At the HSE level, Sr7Mn4O15 [P21/c] shows a size of the largest magnetic moment inside any manganese atomic sphere of 2.52 Bohr magnetons.

According to HSE, Cs3RbZn2F9 [P-3m1] has a size of the largest magnetic moment inside any zinc atomic sphere of 0.12 Bohr magnetons and a size of the largest magnetic moment inside any fluorine atomic sphere of 0.10 Bohr magnetons.

According to HSE, Cs2Mn(CO3)2 [R-3m] has a size of the largest magnetic moment inside any manganese atomic sphere of 4.35 Bohr magnetons.

According to HSE, Ba5Sm8Mn4O21 [I4/m] (remark: 4f moments left out) has a size of the largest magnetic moment inside any manganese atomic sphere of 3.99 Bohr magnetons.

According to HSE, SnV5(PO4)6 [P1] has a size of the largest magnetic moment inside any vanadium atomic sphere of 2.23 Bohr magnetons.

At the HSE level, Ca2BiMnO6 [C2/m] shows a size of the largest magnetic moment inside any manganese atomic sphere of 3.29 Bohr magnetons.

At the HSE level, Na3MnGa3O8 [R-3m] shows a size of the largest magnetic moment inside any manganese atomic sphere of 2.71 Bohr magnetons.

At the HSE level, InIrO4 [P2/c] shows a size of the largest magnetic moment inside any iridium atomic sphere of 0.81 Bohr magnetons and a size of the largest magnetic moment inside any oxygen atomic sphere of 0.19 Bohr magnetons.

According to HSE, CdInVF6 [C2] has a size of the largest magnetic moment inside any vanadium atomic sphere of 1.55 Bohr magnetons.

According to HSE, Sr2Cu2CoO7 [P1] has a size of the largest magnetic moment inside any cobalt atomic sphere of 2.42 Bohr magnetons, a size of the largest magnetic moment inside any oxygen atomic sphere of 0.19 Bohr magnetons and a size of the largest magnetic moment inside any copper atomic sphere of 0.17 Bohr magnetons.

At the HSE level, CuNi5Se8 [F-43m] shows a size of the largest magnetic moment inside any nickel atomic sphere of 1.22 Bohr magnetons, a size of the largest magnetic moment inside any selenium atomic sphere of 0.14 Bohr magnetons and a size of the largest magnetic moment inside any copper atomic sphere of 0.14 Bohr magnetons.

According to HSE, Li3Cr3GeO8 [R-3m] has a size of the largest magnetic moment inside any chromium atomic sphere of 2.46 Bohr magnetons.

According to HSE, Cs2NaMoBr6 [Fm-3m] has a size of the largest magnetic moment inside any molybdenum atomic sphere of 2.25 Bohr magnetons.

At the HSE level, La3CoO6 [Cmc2_1] shows a size of the largest magnetic moment inside any cobalt atomic sphere of 2.85 Bohr magnetons and a size of the largest magnetic moment inside any oxygen atomic sphere of 0.26 Bohr magnetons.

At the HSE level, Fe2PdBr6Cl2 [P-3] shows a size of the largest magnetic moment inside any iron atomic sphere of 3.80 Bohr magnetons, a size of the largest magnetic moment inside any palladium atomic sphere of 1.07 Bohr magnetons and a size of the largest magnetic moment inside any chlorine atomic sphere of 0.19 Bohr magnetons.

According to HSE, Zn4InSe5 [R3m] has a size of the largest magnetic moment inside any indium atomic sphere of 0.19 Bohr magnetons and a size of the largest magnetic moment inside any selenium atomic sphere of 0.15 Bohr magnetons.

At the HSE level, PbTa3(PO4)6 [R3] shows a size of the largest magnetic moment inside any lead atomic sphere of 0.22 Bohr magnetons.

At the HSE level, BaCuPo2O7 [Ama2] shows a size of the largest magnetic moment inside any copper atomic sphere of 0.73 Bohr magnetons.

According to HSE, Na6Mn3Br14 [P3] has a size of the largest magnetic moment inside any manganese atomic sphere of 4.42 Bohr magnetons.

According to HSE, Au(AsF6)2 [P-1] has a size of the largest magnetic moment inside any gold atomic sphere of 0.64 Bohr magnetons.

According to HSE, CsNiCl3 [P6_3/mmc] has a size of the largest magnetic moment inside any nickel atomic sphere of 1.68 Bohr magnetons. In the lab, CsNiCl3 (P63/mmc) shows an ordered moment of 1.04 μB (for Ni, neutron scattering).

According to HSE, KPb2CeBr8 [P2/m] has a size of the largest magnetic moment inside any cerium atomic sphere of 0.99 Bohr magnetons.

According to HSE, LaYbS3 [Cmcm] has a size of the largest magnetic moment inside any ytterbium atomic sphere of 0.97 Bohr magnetons.

According to HSE, Fr3Ag2F9 [P-3m1] has a size of the largest magnetic moment inside any silver atomic sphere of 0.88 Bohr magnetons and a size of the largest magnetic moment inside any fluorine atomic sphere of 0.25 Bohr magnetons.

At the HSE level, CeY3N4 [P2/c] shows a size of the largest magnetic moment inside any cerium atomic sphere of 0.77 Bohr magnetons.

According to HSE, MgFe2O4 [Fd-3m] has a size of the largest magnetic moment inside any iron atomic sphere of 4.07 Bohr magnetons and a size of the largest magnetic moment inside any oxygen atomic sphere of 0.29 Bohr magnetons. As measured, it has an ordered moment of 3.89 μB (spinel, for Fe, Fe3+ on tetrahedral A site, 14 mol% Mg on A sites, neutron diffraction).

At the HSE level, Rb2FeP2O6 [C2/m] shows a size of the largest magnetic moment inside any iron atomic sphere of 3.50 Bohr magnetons.

According to HSE, BaAlRuO6 [P312] has a size of the largest magnetic moment inside any ruthenium atomic sphere of 0.56 Bohr magnetons.

At the HSE level, Cs2Rb3UO6 [C2/m] shows a size of the largest magnetic moment inside any oxygen atomic sphere of 0.15 Bohr magnetons.

According to HSE, CrSnSbO6 [P-31c] has a size of the largest magnetic moment inside any chromium atomic sphere of 2.45 Bohr magnetons.

According to HSE, RbCuFe2Cl8 [C2/m] has a size of the largest magnetic moment inside any iron atomic sphere of 3.91 Bohr magnetons and a size of the largest magnetic moment inside any chlorine atomic sphere of 0.14 Bohr magnetons.

At the HSE level, Ra2NiPuO6 [Fm-3m] shows a size of the largest magnetic moment inside any plutonium atomic sphere of 2.37 Bohr magnetons, a size of the largest magnetic moment inside any nickel atomic sphere of 1.67 Bohr magnetons and a size of the largest magnetic moment inside any oxygen atomic sphere of 0.12 Bohr magnetons.